Calculations on a Ti substitutional on Zr (Ti_Zr) in monoclinic zirconium(IV) oxide in P2₁/c (charge -2, spin 1, about C1 symmetry, nucleus: Zr with 7 O at 1.98 to 2.32 Å, 3.93 Å from the atom with the most spin) with r2SCAN on HSE06 geometries (remark: not checked against measurements) yield a quadrupole coupling eQVzz/h of ⁹¹Zr of -33.0 MHz.